Computed values

formula, space group, case, theory, remark, result
LiAu3, Pm-3m, r2SCAN structure, r2SCAN with spin–orbit coupling + Boltzmann transport with a constant relaxation time, the same calculation in r2SCAN missed its lab check on Hall coefficients for a constant mean free path; the mean Hall coefficient's sign depends on the scattering that is assumed, low-field Hall coefficient R0 at T = 295 K 2.42 ×10⁻¹⁰ m³/C
Ga13Nb5, "Cmmm, No. 65", "r2SCAN structure, axes c < a < b", LAK + Boltzmann transport with a constant mean free path, the same calculation in r2SCAN missed its lab check; so anisotropic that a polycrystal's value can lie far from the mean, "weak-field ordinary Hall coefficient at 295 K with the magnetic field along the a axis 7.76 ×10⁻¹⁰ m³/C; ordinary RH at 295 K (H ∥ b, low-field limit, negative if electron-like) 8.00 ×10⁻¹⁰ m³/C; low-field ordinary Hall coefficient RH at 295 K for B ∥ c 7.80 ×10⁻¹⁰ m³/C; directional mean of the ordinary Hall coefficient for ωcτ ≪ 1 at 295 K (RH < 0 for electrons) 7.86 ×10⁻¹⁰ m³/C"
Cu4Lu3Si4, "Immm, No. 71", "r2SCAN structure, axes a < b < c", HSE06 + Boltzmann transport with a constant relaxation time, the same calculation in r2SCAN missed its lab check on Hall coefficients for a constant mean free path; a component's sign depends on the scattering that is assumed; so anisotropic that a polycrystal's value can lie far from the mean, "weak-field ordinary Hall coefficient at 295 K with the magnetic field along the a axis 5.55 ×10⁻¹⁰ m³/C; ordinary RH at 295 K (H ∥ b, low-field limit, negative if electron-like) -0.055 ×10⁻¹⁰ m³/C; low-field ordinary Hall coefficient RH at 295 K for B ∥ c 9.38 ×10⁻¹⁰ m³/C; directional mean of the ordinary Hall coefficient for ωcτ ≪ 1 at 295 K (RH < 0 for electrons) 4.96 ×10⁻¹⁰ m³/C"
CsCl-type InLa, "Pm-3m, No. 221", -, r2SCAN + Boltzmann transport with electron-phonon scattering, this method missed its lab check on Hall coefficients for a constant mean free path; the lattice has imaginary phonons at 295 K in one or more functionals, low-field Hall coefficient R0 at T = 295 K -8.81 ×10⁻¹⁰ m³/C; 295 K carrier Hall mobility (phonon scattering only) 17 cm² V⁻¹ s⁻¹
anti-CdI2-type dititanium oxide, "P-3m1, No. 164", -, PBEsol + Boltzmann transport with electron-phonon scattering, the same calculation in r2SCAN missed its lab check on Hall coefficients for a constant mean free path, "weak-field ordinary Hall coefficient at 295 K with the magnetic field along the a axis -5.43 ×10⁻¹⁰ m³/C; low-field ordinary Hall coefficient RH at 295 K for B ∥ c -3.14 ×10⁻¹⁰ m³/C; directional mean of the ordinary Hall coefficient for ωcτ ≪ 1 at 295 K (RH < 0 for electrons) -4.67 ×10⁻¹⁰ m³/C; Hall mobility μH limited by electron-phonon scattering (T = 295 K, from orientationally averaged quantities) 21 cm² V⁻¹ s⁻¹"
SrIn4, C2/m, "r2SCAN structure, axes b < c < a", PBEsol + Boltzmann transport with a constant relaxation time, the same calculation in r2SCAN missed its lab check on Hall coefficients for a constant mean free path; the mean Hall coefficient's sign depends on the scattering that is assumed; so anisotropic that a polycrystal's value can lie far from the mean, directional mean of the ordinary Hall coefficient for ωcτ ≪ 1 at 295 K (RH < 0 for electrons) 1.38 ×10⁻¹⁰ m³/C
AgBi6S9, "C2/m, No. 12", "r2SCAN structure, axes b < a < c", HSE06 + Boltzmann transport with a constant mean free path, "the same calculation in r2SCAN missed its lab check; without dispersion, so weakly bound layers or chains may lie too far apart; a component's sign depends on the scattering that is assumed; so anisotropic that a polycrystal's value can lie far from the mean; numerically unsure, as it hardly conducts in one direction", directional mean of the ordinary Hall coefficient for ωcτ ≪ 1 at 295 K (RH < 0 for electrons) -70.0 ×10⁻¹⁰ m³/C
Ga2NiSc, "Cmcm, No. 63", "r2SCAN structure, axes a < c < b", r2SCAN with spin–orbit coupling + Boltzmann transport with a constant mean free path, the same calculation in r2SCAN missed its lab check, "weak-field ordinary Hall coefficient at 295 K with the magnetic field along the a axis 1.28 ×10⁻¹⁰ m³/C; ordinary RH at 295 K (H ∥ b, low-field limit, negative if electron-like) 6.07 ×10⁻¹⁰ m³/C; low-field ordinary Hall coefficient RH at 295 K for B ∥ c 2.66 ×10⁻¹⁰ m³/C; directional mean of the ordinary Hall coefficient for ωcτ ≪ 1 at 295 K (RH < 0 for electrons) 3.33 ×10⁻¹⁰ m³/C"
EuGe2-type CaSi2, P-3m1, r2SCAN structure, r2SCAN + Boltzmann transport with a constant mean free path, this method missed its lab check; the mean Hall coefficient's sign depends on the scattering that is assumed, weak-field ordinary Hall coefficient at 295 K with the magnetic field along the a axis -4.82 ×10⁻¹⁰ m³/C; low-field ordinary Hall coefficient RH at 295 K for B ∥ c -14.1 ×10⁻¹⁰ m³/C; directional mean of the ordinary Hall coefficient for ωcτ ≪ 1 at 295 K (RH < 0 for electrons) -7.91 ×10⁻¹⁰ m³/C
LiRh2Si2, P4/mbm, r2SCAN structure, r2SCAN + Boltzmann transport with a constant mean free path, "this method missed its lab check; the mean Hall coefficient's sign depends on the scattering that is assumed; the bands' parts of the mean Hall coefficient nearly cancel, so unequal scattering could change even its sign", weak-field ordinary Hall coefficient at 295 K with the magnetic field along the a axis 1.82 ×10⁻¹⁰ m³/C; low-field ordinary Hall coefficient RH at 295 K for B ∥ c -3.08 ×10⁻¹⁰ m³/C; directional mean of the ordinary Hall coefficient for ωcτ ≪ 1 at 295 K (RH < 0 for electrons) 0.185 ×10⁻¹⁰ m³/C
B2MgNi3, "P6_422, No. 181", r2SCAN structure, LAK + Boltzmann transport with a constant relaxation time, the same calculation in r2SCAN missed its lab check on Hall coefficients for a constant mean free path; so anisotropic that a polycrystal's value can lie far from the mean, weak-field ordinary Hall coefficient at 295 K with the magnetic field along the a axis 24.7 ×10⁻¹⁰ m³/C; low-field ordinary Hall coefficient RH at 295 K for B ∥ c -8.98 ×10⁻¹⁰ m³/C; directional mean of the ordinary Hall coefficient for ωcτ ≪ 1 at 295 K (RH < 0 for electrons) 13.5 ×10⁻¹⁰ m³/C
skutterudite-type nickel triphosphide, -, r2SCAN structure, HSE06 + Boltzmann transport with a constant relaxation time, the same calculation in r2SCAN missed its lab check on Hall coefficients for a constant mean free path, low-field Hall coefficient R0 at T = 295 K 3.84 ×10⁻¹⁰ m³/C
LuNi, "Pnma, No. 62", "r2SCAN structure, axes b < c < a", PBEsol + Boltzmann transport with a constant relaxation time, the same calculation in r2SCAN missed its lab check on Hall coefficients for a constant mean free path; a component's sign depends on the scattering that is assumed; so anisotropic that a polycrystal's value can lie far from the mean, "weak-field ordinary Hall coefficient at 295 K with the magnetic field along the a axis 1.45 ×10⁻¹⁰ m³/C; ordinary RH at 295 K (H ∥ b, low-field limit, negative if electron-like) -0.390 ×10⁻¹⁰ m³/C; low-field ordinary Hall coefficient RH at 295 K for B ∥ c 2.35 ×10⁻¹⁰ m³/C; directional mean of the ordinary Hall coefficient for ωcτ ≪ 1 at 295 K (RH < 0 for electrons) 1.14 ×10⁻¹⁰ m³/C"
HfRhSn, "P-62c, No. 190", r2SCAN structure, HSE06 + Boltzmann transport with a constant mean free path, the same calculation in r2SCAN missed its lab check; so anisotropic that a polycrystal's value can lie far from the mean, weak-field ordinary Hall coefficient at 295 K with the magnetic field along the a axis -3.88 ×10⁻¹⁰ m³/C; low-field ordinary Hall coefficient RH at 295 K for B ∥ c -33.6 ×10⁻¹⁰ m³/C; directional mean of the ordinary Hall coefficient for ωcτ ≪ 1 at 295 K (RH < 0 for electrons) -13.8 ×10⁻¹⁰ m³/C
C16 NiZr2, -, r2SCAN structure, PBEsol + Boltzmann transport with a constant mean free path, the same calculation in r2SCAN missed its lab check; the mean Hall coefficient's sign depends on the scattering that is assumed, weak-field ordinary Hall coefficient at 295 K with the magnetic field along the a axis -0.163 ×10⁻¹⁰ m³/C; low-field ordinary Hall coefficient RH at 295 K for B ∥ c -0.665 ×10⁻¹⁰ m³/C; directional mean of the ordinary Hall coefficient for ωcτ ≪ 1 at 295 K (RH < 0 for electrons) -0.330 ×10⁻¹⁰ m³/C
NiScSi3, "Cmmm, No. 65", "r2SCAN structure, axes c < a < b", PBEsol + Boltzmann transport with a constant relaxation time, the same calculation in r2SCAN missed its lab check on Hall coefficients for a constant mean free path; a component's sign depends on the scattering that is assumed; so anisotropic that a polycrystal's value can lie far from the mean, "weak-field ordinary Hall coefficient at 295 K with the magnetic field along the a axis -0.522 ×10⁻¹⁰ m³/C; ordinary RH at 295 K (H ∥ b, low-field limit, negative if electron-like) 2.61 ×10⁻¹⁰ m³/C; low-field ordinary Hall coefficient RH at 295 K for B ∥ c -0.052 ×10⁻¹⁰ m³/C; directional mean of the ordinary Hall coefficient for ωcτ ≪ 1 at 295 K (RH < 0 for electrons) 0.679 ×10⁻¹⁰ m³/C"
Al2LaPd2, "P4/nmm, No. 129", r2SCAN structure, PBEsol + Boltzmann transport with a constant mean free path, the same calculation in r2SCAN missed its lab check; the mean Hall coefficient's sign depends on the scattering that is assumed; so anisotropic that a polycrystal's value can lie far from the mean, weak-field ordinary Hall coefficient at 295 K with the magnetic field along the a axis -1.34 ×10⁻¹⁰ m³/C; low-field ordinary Hall coefficient RH at 295 K for B ∥ c 0.765 ×10⁻¹⁰ m³/C; directional mean of the ordinary Hall coefficient for ωcτ ≪ 1 at 295 K (RH < 0 for electrons) -0.638 ×10⁻¹⁰ m³/C
α-WB, I41/amd, r2SCAN structure, r2SCAN with spin–orbit coupling + Boltzmann transport with a constant relaxation time, the same calculation in r2SCAN missed its lab check on Hall coefficients for a constant mean free path, weak-field ordinary Hall coefficient at 295 K with the magnetic field along the a axis -1.44 ×10⁻¹⁰ m³/C; low-field ordinary Hall coefficient RH at 295 K for B ∥ c -0.438 ×10⁻¹⁰ m³/C; directional mean of the ordinary Hall coefficient for ωcτ ≪ 1 at 295 K (RH < 0 for electrons) -1.10 ×10⁻¹⁰ m³/C
LaRuSi3, "I4mm, No. 107", r2SCAN structure, LAK + Boltzmann transport with a constant mean free path, the same calculation in r2SCAN missed its lab check, weak-field ordinary Hall coefficient at 295 K with the magnetic field along the a axis 1.31 ×10⁻¹⁰ m³/C; low-field ordinary Hall coefficient RH at 295 K for B ∥ c 1.78 ×10⁻¹⁰ m³/C; directional mean of the ordinary Hall coefficient for ωcτ ≪ 1 at 295 K (RH < 0 for electrons) 1.47 ×10⁻¹⁰ m³/C
H2Li2Pd, "I4/mmm, No. 139", r2SCAN structure, HSE06 + Boltzmann transport with a constant mean free path, the same calculation in r2SCAN missed its lab check; so anisotropic that a polycrystal's value can lie far from the mean, weak-field ordinary Hall coefficient at 295 K with the magnetic field along the a axis -5.95 ×10⁻¹⁰ m³/C; low-field ordinary Hall coefficient RH at 295 K for B ∥ c -7.87 ×10⁻¹⁰ m³/C; directional mean of the ordinary Hall coefficient for ωcτ ≪ 1 at 295 K (RH < 0 for electrons) -6.59 ×10⁻¹⁰ m³/C
BaHg, "Pm-3m, No. 221", r2SCAN structure, HSE06 + Boltzmann transport with a constant relaxation time, the same calculation in r2SCAN missed its lab check on Hall coefficients for a constant mean free path; the mean Hall coefficient's sign depends on the scattering that is assumed, low-field Hall coefficient R0 at T = 295 K -0.262 ×10⁻¹⁰ m³/C
AuCu3-type Sn3Y, -, r2SCAN structure, LAK + Boltzmann transport with a constant mean free path, the same calculation in r2SCAN missed its lab check; the mean Hall coefficient's sign depends on the scattering that is assumed, low-field Hall coefficient R0 at T = 295 K -0.618 ×10⁻¹⁰ m³/C
Cu2P2Zr, "P-3m1, No. 164", r2SCAN structure, HSE06 + Boltzmann transport with a constant mean free path, the same calculation in r2SCAN missed its lab check; the mean Hall coefficient's sign depends on the scattering that is assumed, weak-field ordinary Hall coefficient at 295 K with the magnetic field along the a axis -10.1 ×10⁻¹⁰ m³/C; low-field ordinary Hall coefficient RH at 295 K for B ∥ c 12.1 ×10⁻¹⁰ m³/C; directional mean of the ordinary Hall coefficient for ωcτ ≪ 1 at 295 K (RH < 0 for electrons) -2.68 ×10⁻¹⁰ m³/C
LiRuSn4, I4/mcm, r2SCAN structure, HSE06 + Boltzmann transport with a constant mean free path, the same calculation in r2SCAN missed its lab check; so anisotropic that a polycrystal's value can lie far from the mean, weak-field ordinary Hall coefficient at 295 K with the magnetic field along the a axis 6.59 ×10⁻¹⁰ m³/C; low-field ordinary Hall coefficient RH at 295 K for B ∥ c 16.6 ×10⁻¹⁰ m³/C; directional mean of the ordinary Hall coefficient for ωcτ ≪ 1 at 295 K (RH < 0 for electrons) 9.94 ×10⁻¹⁰ m³/C